DFT results

The initial uptake of bis(ethylcyclopentadienyl)ruthenium with no inhibitor on bare NiSi(010), in the setting Pnma, whose b is the shortest axis versus methylated amorphous SiO2 (a model of SiOCH), with 2.8 Si-CH3 and 1.4 OH per nm² (precursor gas at 10 Pa) was studied in transition-state theory on r²SCAN+rVV10 (no better than guessing on published processes) (remark: this method missed its lab check on sticking probabilities; first steps on ideal surfaces, not a film's selectivity; one patch of a glass that a learned potential made; the slab has a lower form; the slab may have a lower form; this approach missed its lab check on selectivity; uptake on NiSi(010) may be too high; uptake on SiOCH may be too high), where its log₁₀(r(NiSi(010))/r(SiOCH)), T = 250 °C equals 18.6 and its log₁₀(r(NiSi(010))/r(SiOCH)), T = 350 °C equals 15.6.